{"formula": "GaP (gallium phosphide)", "case": "substitutional Au on the Ga site, in its lowest form at each charge", "xc": "r²SCAN", "remark": "not checked against measurements", "charge-state -2 relaxation volume, Fermi level pinned to the valence band edge [Å³]": 3.2, "trace of the relaxation volume tensor for q = -2, EF at the CBM [Å³]": 9.4, "formation energy shift per percent of tensile biaxial (001) strain, q = -2, at EF = EV [meV/%]": -20, "dE_f/dε (uniaxial stress ∥ [110], tensile ε > 0, q = -2, EF = E_VBM) [meV/%]": -10}
{"formula": "the reaction SiCl4* → SiCl3* + Cl* on Si-terminated NbSi2(10-12) precovered with 3.3 N(CH3)2 per nm²", "case": "1.53 nm² cell", "xc": "r²SCAN+rVV10//rev-vdW-DF2", "remark": "the same calculation in rev-vdW-DF2 missed its lab check on clean surfaces' barriers; the search may have missed a lower arrangement of the layer", "transition-state energy relative to the adsorbed reactant [eV]": 1.00, "TS energy vs. gas-phase reactant [eV]": 0.52, "change in transition-state energy from the clean surface, with both energies relative to the gas [eV]": 0.39}
{"formula": "diamond (C)", "case": "H-B pair (Hᵢ–B_C), net spin 0 μB at charge 0 and 1 μB at charge -1", "xc": "HSE06", "remark": "the pair isn't bound at some charges", "mass-weighted structural difference ΔQ = (Σ mi ΔR_i²)^½ between charge states 0 and -1 [amu^½ Å]": 2.47, "largest atomic displacement between the 0 and -1 charge states [Å]": 1.19}
{"formula": "As₂Se₃ (amorphous)", "case": "reaction As-Se + NH3 → As-NH2 + H-Se of one molecule with one As-Se bond, at one 2.43 Å bond picked for a low transition state and for a low product, with the attacked As bonded to 3 Se, and the leaving Se to 2 As at an angle of 91° to the bond, at the transition state", "xc": "r²SCAN+rVV10", "remark": "a learned potential made the glass", "ν_imag (rest of the glass frozen) [cm⁻¹]": 463, "distance between the attacked As and the leaving Se [Å]": 3.22, "distance of the molecule's nitrogen atom from the attacked arsenic atom [Å]": 1.92, "d(N_molecule–H_transferred) [Å]": 1.55, "distance between the leaving Se and the transferred H [Å]": 1.61}
{"formula": "BN", "sg": "F-43m", "case": "C on N's site next to S on N's site, in its lowest form at each charge", "xc": "HSE06", "remark": "not checked against measurements", "ΔEf (q = 0) at a hydrostatic volume change ΔV/V0 = -1.5% [meV]": 413, "ΔEf (q = 0) at a hydrostatic volume change ΔV/V0 = +1.5% [meV]": -404, "strain-induced change in formation energy of the defect in charge state 0, most favourable orientation, (001) biaxial strain of -2% [meV]": 865, "strain-induced change in formation energy of the defect in charge state 0, most favourable orientation, (001) biaxial strain of +2% [meV]": -831, "E_form(ε = -1%) − E_form(ε = 0), uniaxial σ ∥ [110], q = 0, lowest-energy orientation [meV]": 210, "E_form(ε = +1%) − E_form(ε = 0), uniaxial σ ∥ [110], q = 0, lowest-energy orientation [meV]": -216}
{"formula": "wurtzite AlN", "sg": "P63mc", "case": "Li on Al's site next to Zn on Al's site, charge -1, spin 1, about Cs symmetry, nucleus: N with 3 Al at 1.85 to 1.86 Å and 1 Zn at 2.04 Å, 5.19 Å from the atom with the most spin", "xc": "r²SCAN on HSE06 geometries", "remark": "in a test radical the isotropic part was over 25% off the all-electron value", "isotropic part of the nitrogen-14 hyperfine tensor [MHz]": 5.06, "¹⁴N anisotropic hyperfine constant b (A∥ = a + 2b) [MHz]": 2.71}
{"formula": "initially clean GaAs(110) after adsorption of 13.3 H atoms per nm²", "case": "reaction 1/2 H2(g) → H(surface), 1.35 nm² cell", "xc": "HSE06//r²SCAN+rVV10", "remark": "r2SCAN+rVV10 missed its lab check on metals; a rebuilt layer, which a real surface needn't reach", "mean differential reaction energy over the range from zero to this coverage [eV]": 0.02, "avg. reaction energy, initial coverage 11.8 nm⁻², final coverage as stated [eV]": 0.28}
{"formula": "bare, unpassivated (001) surface of the monoclinic polymorph of HfO₂", "case": "Si atom (bonded to 3 Cl and Si) of intact adsorbed Si2Cl6, coverage 0.95 per nm²", "xc": "r²SCAN on r²SCAN+rVV10 geometries", "remark": "the surface is metastable, as it has a lower form; at best metastable, as a reacted form is lower", "atoms-in-molecules (AIM) charge on Si in the ground state [e]": 1.72, "Si Bader charge (core-hole state, incl. hole charge) [e]": 1.30, "Bader electron gain ΔN of the adsorbate in response to core ionization (overestimates the transferred charge)": 0.21}
{"formula": "cubic O₃Y₂", "case": "Zr-Si pair (Zr_Y–Si_Y), charge 0, C1 symmetry, local vibrational mode: the 3rd highest of 3", "xc": "r²SCAN", "remark": "its lab check passed, but had no case like this", "²⁸Si→³⁰Si isotope shift of the harmonic frequency for the defect's Si atom [cm⁻¹]": -4.9}
{"formula": "monoclinic HfO₂(001)/amorphous SiO₂ stack", "case": "O atom (bonded to 1 Si at 1.69 Å and 2 Hf at 2.14 to 2.19 Å; 2.7 Å from the defect's centre; 0.1 Å into the monoclinic HfO2 from the interface) at an O vacancy with added N (charge -1; 0.3 Å into the monoclinic HfO2 from the interface) in a stack", "xc": "r²SCAN ΔSCF on HSE06 geometries", "remark": "atoms' shifts narrowly missed their lab check; one small model of the interface", "O 1s core-electron binding energy (CEBE) minus its mean inside the monoclinic HfO₂ without the defect [eV]": 0.50}
{"formula": "P-on-Si substitutional center near the interface of SiO₂ with the polar basal planes of 4H-SiC", "case": "2.3 Å into the amorphous SiO2 from interface 2, the C face, (000-1), of 4H-SiC against SiO2, at a site bonded to 1 C + 3 O, Fermi level at the VBM of 4H-SiC, against black P and Si", "xc": "HSE06", "remark": "one site in one model; not checked against measurements", "formation energy of the 0 charge state [eV]": 4.43, "formation energy of the -1 charge state [eV]": 6.66}
{"formula": "a-In–Ga–Zn–O with cation ratio In:Ga:Zn = 10:1:1", "case": "In atom (bonded to 6 O; 3.37 Å from the defect) at two interstitial H from a split H2 (charge 0; as one H on metal and a hydroxyl; the metals nearest to either H are In at 1.9 Å, In at 2.0 Å, In at 2.5 Å, In at 2.6 Å and In at 2.7 Å)", "xc": "r²SCAN", "remark": "such values missed their lab check, which had only other elements; a learned potential made the glass", "¹¹⁵In quadrupolar coupling constant C_Q [MHz]": -87, "EFG tensor asymmetry": 0.88}